## solid Hf(C9H13)(C5H5)Cl2 (C9H13 has SMILES CCCCc1ccc[cH-]1), molecular crystal, space group Pna21, 4 formula units per primitive cell, hypothetical packing copied from the Zr analogue
rev-vdW-DF2 results
mean Hf-Cl bond length: 2.427 Å
mean Hf-C bond length: 2.495 Å
shortest intermolecular Cl-H contact: 2.61 Å
shortest intermolecular H-H contact: 2.17 Å
shortest intermolecular C-H contact: 2.79 Å
shortest intermolecular Hf-Cl contact: 4.29 Å